First-principles data

At the transition-state theory on optB88-vdW//r2SCAN+rVV10 level, the reaction Hf(NEtMe)4 → HfC12H32N4(H)* (in which the surface's O-H bond parts, with what it took from the surface in brackets; Hf(NEtMe)4 = tetrakis(ethylmethylamido)hafnium) at a full inhibitor layer of ethanol (bound by EtOH + OH* → C2H5O* + H2O; 5.9 per nm²), less one molecule per cell, on a-HfO2 (6.7 OH/nm²) (1.19 nm² cell, gas at 10 Pa) (remark: not checked against measurements; a product has no bond to the surface, and might desorb; an unconfirmed saddle; crowded by its periodic images; one patch of a glass that a learned potential made; the product can fall back, so it assumes a further step that takes 1 s; with estimated vibrations) shows a log10 of the net rate per site in s⁻¹, ignoring competing reactions (150 °C) of -10.3, a log10 of the net rate per site in s⁻¹, ignoring competing reactions (250 °C) of -11.8 and a log10 of the net rate per site in s⁻¹, ignoring competing reactions (350 °C) of -12.9.
According to transition-state theory on ωB97M-V//r2SCAN+rVV10, the reaction Mo(CO)6 → Mo(CO)5* + CO at a full inhibitor layer of (dimethylamino)dimethyl(octyl)silane (bound by SiMe2(nOct)(NMe2) + H* → SiC10H23* + C2H7N; 2.8 per nm²), less one molecule per cell, on a-SiO2 (4.1 OH/nm²) (1.45 nm² cell, gas at 10 Pa) (remark: not checked against measurements; one patch of a glass that a learned potential made; the reference layer relaxed to a lower form; the slab has a lower form; with estimated vibrations) has a log10 of the net rate per site in s⁻¹, ignoring competing reactions (150 °C) of -12.3, a log10 of the net rate per site in s⁻¹, ignoring competing reactions (250 °C) of -10.1 and a log10 of the net rate per site in s⁻¹, ignoring competing reactions (350 °C) of -8.5.
According to transition-state theory on rev-vdW-DF2//r2SCAN+rVV10, the reaction MoO2(acac)2 → C10H13MoO6* + H* (by C-H scission; MoO2(acac)2 = bis(acetylacetonato)dioxomolybdenum) at a full inhibitor layer of (dimethylamino)trimethylsilane (bound by SiMe3(NMe2) → SiC5H14N* + ½ H2; 2.0 per nm²), less one molecule per cell, on pristine W(110) (1.48 nm² cell, gas at 10 Pa) (remark: not checked against measurements; with estimated vibrations) has a log10 of the net rate per site in s⁻¹, ignoring competing reactions (150 °C) of 4.2, a log10 of the net rate per site in s⁻¹, ignoring competing reactions (250 °C) of 4.1 and a log10 of the net rate per site in s⁻¹, ignoring competing reactions (350 °C) of 4.1.